crystal & space group & case & theory & remark & result \\
\hline
Ag2CuPS4(001) & I-4, #82 & different surface termination & r2SCAN meta-GGA & may be polar & surface energy 1.01 J/m2 \\
YSbSe3 & Pnma, #62 & - & r2SCAN meta-GGA & - & volumetric mass density 5.55 g/cc; decomposition energy ΔE_d (compound minus competing phases) 69 meV/atom; crystal binding energy relative to isolated atoms 4.02 eV atom⁻¹ \\
orthorhombic perovskite NaPaO3(010) & - & - & r2SCAN+rVV10 & - & surface energy 1.23 J/m2 \\
MnFeSn4(110) & I422, #97 & - & r2SCAN meta-GGA & on the first side of (110), N next to Fe and Mn, H to Fe & r2SCAN NH3* dissociation barrier 1.15 eV; E_a(NH3(g) dissociative adsorption, r2SCAN) 0.88 eV; r2SCAN TS energy for NH3 dissociation relative to the gas-phase molecule and clean surface 0.881 eV \\
hollandite-type KAlTi3O8 & Cm, #8 & - & r2SCAN meta-GGA & - & shear modulus 56 GPa; E-modulus 149 GPa \\
BiSc2O2 & I4/mmm & (001) surface & r2SCAN meta-GGA & on (001), next to Bi and Sc & r2SCAN H2* dissociation barrier 0.69 eV; E_a(H2(g) dissociative adsorption, r2SCAN) 0.594 eV; r2SCAN TS energy for H2 dissociation relative to the gas-phase molecule and clean surface 0.59 eV \\
Sn8(SCN)7(SeCN)F8 & Cm, #8 & - & r2SCAN+rVV10 & - & volumetric mass density 3.42 g/cc; decomposition energy ΔE_d (compound minus competing phases) 256 meV/atom; crystal binding energy relative to isolated atoms 4.62 eV atom⁻¹ \\
realgar (As4S4) & P21/c, #14 & interstitial bromine (Br_i) & the study of a defect in DD-RSH-CAM (with r2SCAN+rVV10's lattice and size correction) & - & donor level below the CBM (DD-RSH-CAM) 1.95 eV; defect acceptor level above the VBM (DD-RSH-CAM) 1.12 eV; depth of the deepest CTL from the closest band edge (DD-RSH-CAM functional) 1.12 eV \\
ordered ZnTe0.8Se0.2 & P3m1, #156 & interstitial chlorine (Cl_i) & r2SCAN meta-GGA & may include the filling of a band & interstitial chlorine binding energy -1.05 eV \\
Hf2GeC(10-10) & P63/mmc, #194 & - & r2SCAN meta-GGA & on (10−10), C next to Hf, H to C and Hf & E_a(CH4(g) dissociative adsorption, r2SCAN) 1.077 eV; r2SCAN TS energy for CH4 dissociation relative to the gas-phase molecule and clean surface 1.08 eV \\
Zn2Ge3O8 & P4332, #212 & - & HSE06 hybrid DFT & - & net spin moment 0.00 μ_B/atom \\
LiBC & P63/mmc, #194 & - & r2SCAN meta-GGA & - & mean atomic volume 7.6 Å³/atom \\